First-principles data

compound  space group  functional  elastic shear modulus [GPa]  E-modulus [GPa]
Ga4SnSb2Te  I-42m, #121  r2SCAN+rVV10  31  76